DFT-r2SCAN predicts that YLuLa6O2 (Pmma) (2 + 2 superlattice) has a mean nearest-neighbour (NN) distance of yttrium for a coordination number of 12 of 3.667 Å.